{"formula": "bare (001) surface of the monoclinic polymorph of ZrO2", "case": "ordered monolayer of the amine C10H6F17N (R-NH2 → RNH2*, R = 1H,1H,2H,2H-perfluorodecyl), 2.48 molecules per nm², 2 per cell", "xc": "rev-vdW-DF2", "remark": "this kind of calculation missed its lab check; includes a rearrangement of the surface", "monolayer thickness d between the uppermost atoms of the uncoated substrate and of the molecules, neglecting H [Å]": 10.3}
{"formula": "bare tetragonal SrTiO3(001), TiO2-ended", "case": "ordered monolayer of the thiol C6H6S (R-SH → RS* + H*, R = phenyl, H* on a surface anion), 4.95 molecules per nm², 3 per cell", "xc": "rev-vdW-DF2", "remark": "this kind of calculation missed its lab check; not every molecule is bonded to the surface; protons moved, so the layer isn't quite the equation's product", "monolayer thickness d between the uppermost atoms of the uncoated substrate and of the molecules, neglecting H [Å]": 5.7}